{"compound": "H-covered Si(100)-p(2×1) with all dimers doubly occupied (one H per dimer Si)", "system": "surface Si atom (bonded to H and 2 Si, and to Cl of the adsorbate; level with the adsorbate-free surface's top heavy atom) beside reacted GeCl4 (split into Cl3Ge (on Si) and Cl (on Si)), areal coverage of 0.85 per square nanometer", "method": "HSE06 ΔSCF on r2SCAN+rVV10 geometries", "remark": "its lab check passed, but had no case like this; other products may be lower", "BE(Si 2p3/2) relative to E_vac of the surface prior to adsorption (single-line experimental calibration) [eV]": 105.06, "Si 2p3/2 binding energy shift relative to the substrate peak [eV]": 1.15}
{"compound": "dehydrated a-SiO2 (strained, exposed Si sites, 1.4 free OH nm⁻²)", "system": "Si atom (in SiH3; bonded to 3 H, and to O of the surface) of reacted trisilylamine (split into H6NSi2 (on Si) and SiH3 (on O)), areal coverage of 0.69 per square nanometer", "method": "HSE06 ΔSCF on r2SCAN+rVV10 geometries", "remark": "its lab check passed, but had no case like this; one small patch, and a learned potential made the glass; the surface is metastable, as it has a lower form; other products may be lower", "BE(Si 2p3/2) relative to E_vac of the surface prior to adsorption (single-line experimental calibration) [eV]": 107.28, "Si 2p3/2 binding energy shift relative to the substrate peak [eV]": -1.57}